Simulation summary

At the r2SCAN level, the point defect Va_La^{0} in LaAu2Si2 in I4/mmm (La-rich chemical potentials) shows an E_f of 4.60 eV.